{"formula": "YSeI", "sg": "Pmmn, #59", "xc": "r2SCAN", "r²SCAN mean in-plane hole mass [m_0]": 0.87}
{"formula": "M'-terbium orthotantalate", "xc": "r2SCAN", "crystallographic density D_x [g/cc]": 9.05, "E_compound − E_competing phases [meV per atom]": -70}
{"formula": "HfNbP", "sg": "Pnma", "xc": "r2SCAN, for the best-conducting or the mean polarisation", "lowest plasmon excitation energy (polarization-averaged or polarized along the best-conducting direction) [eV]": 20.94}
{"formula": "K2PbCl6", "sg": "P312", "xc": "r2SCAN+rVV10", "net magnetic moment μ [Bohr magnetons per atom]": 0.00}
{"formula": "YBiSe", "sg": "P4/nmm, #129", "case": "wavelength: 633, thickness: 10", "xc": "r2SCAN+rVV10, from the optical spectrum", "ħω_p (Drude) [eV]": 4.90}
{"formula": "t-hafnium(IV) oxide", "experimental value": "HfO2 (phase not stated): density 10.108 g/cm³ (X-ray diffraction), cohesive energy 7.98 eV per atom (atomization enthalpy at 298 K, from measured heats, thermochemical cycle)", "xc": "r2SCAN", "crystallographic density D_x [g/cc]": 10.50, "crystal binding energy relative to isolated atoms [eV per atom]": 7.77}
{"formula": "InGa2AsP2", "sg": "C2, #5", "xc": "r2SCAN+rVV10", "crystallographic density D_x [g/cc]": 4.80, "E_compound − E_competing phases [meV per atom]": 39, "crystal binding energy relative to isolated atoms [eV per atom]": 3.57}
{"formula": "NaScTi2O6", "sg": "Pmc2_1, #26", "xc": "HSE06", "remark": "without LO-TO splitting", "highest optical phonon frequency at Γ [cm^-1]": 838}
{"formula": "HoCuPH", "sg": "P4/nmm, #129", "xc": "r2SCAN", "remark": "4f levels left out", "calculated band gap with SOC (negative for band overlap) [eV]": -0.05}
{"formula": "Na2Li4Au3In3", "sg": "I-4m2, #119", "xc": "r2SCAN", "formation energy from the elements [eV per atom]": -0.42}
{"formula": "KBa3F6", "sg": "R-3m, #166", "xc": "rev-vdW-DF2", "formation energy from the elements [eV per atom]": -3.58}
{"formula": "La2O2Te", "sg": "I4/mmm", "xc": "r2SCAN", "average electron effective mass [m_0]": 1.86}
{"formula": "MgZnAl", "sg": "Amm2, #38", "xc": "r2SCAN", "calculated electronic band gap [eV]": 0.00}
{"formula": "RbInSn2F6", "sg": "Fm-3m, #225", "xc": "HSE06", "calculated electronic band gap [eV]": 1.36}
{"formula": "WGaAl4", "sg": "P6_322, #182", "xc": "phonons alone in r2SCAN, at 300 K", "r2SCAN electron mean free path at 300 K [nm]": 23.4}
{"formula": "KCuThSe3", "sg": "Cmcm", "case": "gap: HSE06, wavelength: 589, thickness: 500", "xc": "r2SCAN with independent particles and HSE06's gap, where absorption reaches 1 per μm", "remark": "by direct transitions alone, 0.44 eV above the indirect gap", "photon energy at which the absorption coefficient reaches 1 μm⁻¹ [eV]": 2.96}
{"formula": "rock-salt ThN", "sg": "Fm-3m", "xc": "phonons alone in r2SCAN, at 300 K", "r2SCAN electron mean free path at 300 K [nm]": 4.6}
{"formula": "Na2PbPoSe4", "sg": "Cmmm, #65", "xc": "r2SCAN+rVV10", "net magnetic moment μ [Bohr magnetons per atom]": 0.00}
{"formula": "NaCa2Cu6Ge6", "sg": "I4/mmm", "xc": "PBEsol", "net magnetic moment μ [Bohr magnetons per atom]": 0.00}
{"formula": "SrNi2Sb2", "sg": "I4/mmm, #139", "xc": "r2SCAN+rVV10", "mean atomic volume [Å^3/atom]": 20.9}
{"formula": "InAlWO6", "sg": "P42nm", "xc": "r2SCAN", "formation energy from the elements [eV per atom]": -2.43}
{"formula": "CaNiO3", "sg": "R-3", "xc": "r2SCAN", "ε_inf": 6.87, "lowest optical phonon frequency ω_opt(Γ) [cm^-1]": 195, "top of the phonon spectrum at Γ with the LO–TO correction applied [cm^-1]": 682}
{"formula": "chalcopyrite lithium indium ditelluride", "xc": "r2SCAN", "ε_inf": 6.44}
{"formula": "β-barium metaphosphate", "experimental value": "BaP2O6 (amorphous): density 3.66 g/cm³ (melt-quenched glass)", "xc": "r2SCAN", "crystallographic density D_x [g/cc]": 3.87, "E_compound − E_competing phases [meV per atom]": -21, "crystal binding energy relative to isolated atoms [eV per atom]": 5.61}
{"formula": "NaNiAs", "sg": "P4/nmm, #129", "xc": "r2SCAN", "net magnetic moment μ [Bohr magnetons per atom]": 0.00}
{"formula": "IrAsTe", "sg": "P2_13, #198", "experimental value": "IrAsTe (pyrite-type derivative): density 11.19 g/cm³ (298 K, X-ray density)", "xc": "r2SCAN", "crystallographic density D_x [g/cc]": 10.98, "E_compound − E_competing phases [meV per atom]": -52, "crystal binding energy relative to isolated atoms [eV per atom]": 4.59}
{"formula": "pyrochlore tungstia", "experimental value": "WO3 (P21/c): smallest direct gap 3.5 eV (direct optical gap, photoelectrochemical)", "xc": "HSE06", "calculated minimum direct band gap [eV]": 4.27}
{"formula": "SrBi2O6", "sg": "P-31m, #162", "xc": "rev-vdW-DF2", "net magnetic moment μ [Bohr magnetons per atom]": 0.00}
{"formula": "PtRhSI5", "sg": "P-1", "xc": "r2SCAN+rVV10", "electron effective mass for density of states calculations [m_0]": 1.99, "minimum directional electron effective mass [m_0]": 0.66, "electron effective mass in the heaviest direction [m_0]": 3.99, "splitting between the lowest and next conduction bands at the conduction band minimum [eV]": 0.41, "density of states effective mass of holes m_dh [m_0]": 2.31, "hole effective mass in the lightest direction [m_0]": 0.83}
{"formula": "Cu2Si3P5", "sg": "C2, #5", "xc": "r2SCAN", "mean atomic volume [Å^3/atom]": 17.7}
{"formula": "NaCaTaSe2S2", "sg": "Pnma, #62", "xc": "HSE06", "calculated minimum direct band gap [eV]": 3.26}
{"formula": "NaCaGdF6", "sg": "P3, #143", "xc": "r2SCAN", "mean atomic volume [Å^3/atom]": 12.4}